Simulation summary

When an O atom (bonded to 1 In, 2 Ga and 1 Zn at 1.83 to 2.31 Å) in amorphous form of InGaZnO4 (pristine, quenched model 8) is calculated with r2SCAN with semicore states (remark: such values missed their lab check; a learned potential made the glass), the ¹⁷O quadrupole coupling constant (C_Q) is -1.99 MHz.